Computed values

Within HSE, the (110) surface of Rh2AgZn3 (space group No. 123) (t_film = 8.6 Å) is found to have a WF of 4.52 eV.
Within SevenNet-l3i5 (machine-learned potential), FePt3Au2 (space group C2/m) is found to have a cell volume per atom of 15.7 Å³ per atom.
Within HSE, Mg2Cd2ZnS3Se2 (space group No. 8) is found to have a formation enthalpy of -1.08 eV/atom.
Within TASK, ScInS2 (space group No. 166) is found to have a harmonic mean of the directional hole effective masses of 0.324 m_e.
The (010) surface of GaBiO4 (space group No. 65) (t_film = 10.1 Å) was studied in r²SCAN, where its E_vac − E_VBM equals 7.97 eV.
Within r2SCAN+SOC, a neutral yttrium-on-gallium antisite defect (Y_Ga) in Y3NiGa3Sn2 (space group No. 157) (27-atom supercell, referenced to the pure elements) (remark: doubtful: it includes the strain energy of another functional's geometry) is found to have a formation enthalpy of 0.54 eV.
AuCu4 (space group No. 139) was studied in PET-OMat-S (machine-learned potential), where its formation enthalpy equals 0.00 eV/atom.
Within SevenNet-l3i5 (machine-learned potential), the (10-10) surface of Hf2VN3 (space group P-3m1) (8.1 Å film) is found to have an E_surf of 2.04 J m-2.
The (010) surface of Cu2HgGeSSe3 (space group No. 8) (t_film = 12.1 Å) was studied in r2SCAN+D3(BJ)-ATM+SOC (remark: doubtful: it includes the strain energy of another functional's geometry), where its E_surf equals 0.61 J m-2.
Within WC, Mg2CdSc6In3 (space group No. 12) (remark: doubtful: it includes the strain energy of another functional's geometry) is found to have a formation enthalpy of -0.35 eV/atom.
An arsenic-on-selenium substitution (As_Se) (site 2 of 4) in CdZn5S2Se4 (space group No. 1) (substituted fraction x = 1/8) was studied in DD-RSH-CAM (remark: doubtful), where its total magnetic moment per cell equals 0.000 Bohr magnetons and its maximum local spin moment equals 0.000 Bohr magnetons.
Within PBEsol+DMFT, the (110) surface of ScZrRuCo (space group No. 99) (t_film = 6.7 Å) is found to have a largest persistent d-electron local moment in the paramagnet of 0.308 Bohr magnetons, a highest instantaneous on-site magnetic moment of the d electrons of 1.463 Bohr magnetons and a mass enhancement m*/m of 1.235.
Within GGA-PBEsol, the (11-20) surface of InAlSb2 (space group No. 160) (t_film = 4.5 Å) is found to have an E_vac − E_CBM of 3.79 eV.
A neutral cobalt-on-hafnium antisite defect (Co_Hf) in Hf2Co6B (space group No. 123) (36-atom supercell, referenced to the pure elements) was studied in MACE-MPA-0 (machine-learned potential), where its formation enthalpy equals 2.56 eV.
Within r²SCAN, perovskite lanthanum yttriate (remark: doubtful) is found to have a harmonic mean of the directional hole effective masses of 1.763 m_e.
Within r2SCAN+rVV10, Sc2Pd4ZnIn (space group No. 166) (remark: doubtful: it includes the strain energy of another functional's geometry) is found to have a formation enthalpy of -0.85 eV/atom.